formula & system & method & remark & ⁷¹Ga C_Q [MHz] \\
\hline
a-InGaZnO4 (cooling rate 3 K/ps) & Ga atom (bonded to 4 O; 3.68 Å from the defect) at an O vacancy holding one H (charge +1; as H on metal; the missing O was bonded to 2 In, 1 Ga and 1 Zn; nearest metals Ga at 1.6 Å, Zn at 2.0 Å, In at 2.2 Å, In at 2.6 Å and Zn at 3.3 Å) & HSE06 on r2SCAN geometries & such values missed their lab check; a learned potential made the glass & -18.9 \\